Crystal  Symmetry  Theory  C13 [GPa]  C33 [GPa]  C44 [GPa]  Largest single-site spin moment (m_max) [Bohr magnetons]  Poisson's ratio νH in the Hill approximation  Longitudinal sound velocity vl (polycrystalline) [km s⁻¹]
tetragonal MnPd₂Pt  #123  HSE06  146.3  227.6  98.18  4.418  0.325  4.501